Task: estimate the transition-state theory on HSE06-D3(BJ)//r2SCAN+rVV10 result for the reaction O-[C5H13O2Si]* + Ru(EtCp)2 → O-Ru(EtCp)* + [C5H13O2Si]EtCp (Ru(EtCp)2 = bis(ethylcyclopentadienyl)ruthenium) at a full inhibitor layer of trimethoxy(propyl)silane (bound by Si(nPr)(OMe)3 + H* → SiC5H13O2* + CH4O; 2.8 per nm²), less one molecule per cell, on a-SiO2 with an OH site density of 4.1 sites/nm² (1.45 nm² cell, gas at 10 Pa) (remark: not checked against measurements; from a constrained structure, not a true saddle; one patch of a glass that a learned potential made; the slab has a lower form; with estimated vibrations).
Answer: log10 of the rate constant of the reaction from the adsorbed state in s⁻¹ (250 °C) -41.3